{"formula": "tetragonal CaNiAgSi₂", "sg": "I4̄m2", "xc": "r2SCAN", "ΔH_f [eV per atom]": -0.37}